DFT results

TiTaN (Cmmm), (130) surface by DFT-r2SCAN → surface energy 2.6 J/m²
Zn(NH3)CO3 (Pna21) by r2SCAN+rVV10 → magnetic moment 0.0 μB per atom
sodium silicide (C2/c) by r2SCAN+rVV10 → formation energy -0.1 eV per atom
V₇Sn (I4/mmm) by DFT-PBEsol → formation energy 0.0 eV per atom
zinc selenide, neutral Zn vacancy defect (VZn), Zn-rich limit by r2SCAN+rVV10 → formation energy 3.7 eV
ZrNi2 (Fd-3m), (100) surface, no spin by DFT-r2SCAN → surface energy 2.0 J/m²
Cs₂Zn₃SnP₄ (Ibam) by DFT-r2SCAN → density 4.57 g/cm³, energy above competing phases 18 meV/atom, cohesive energy 2.69 eV/atom
Pd₂ZrGa (Fm3̄m), (311) face by DFT-r2SCAN → surface energy 1.6 J/m²
GdAg₃Br₆ (C2) by r2SCAN+rVV10 → calculated band gap 2.1 eV
Li2Sn2S3 (C2/m) by G0W0 from r2SCAN (with r2SCAN's spin-orbit coupling added) → calculated least direct gap by G0W0 with spin-orbit coupling 1.30 eV, calculated excess of the least direct gap over the band gap by G0W0 with spin-orbit coupling 0.33 eV
Li₂Pt (P6/mmm) by DFT-r2SCAN → magnetic moment 0.0 μB per atom
K₂Se₂O₇ (C2/c), gap: G0W0, wavelength: 589, thickness: 500 by an independent-particle absorption spectrum (r2SCAN+rVV10, shifted to G0W0's gap) → calculated height of the onset of absorption above the band gap 0.53 eV, refractive index at 589 nm 1.61, birefringence at 589 nm 0.017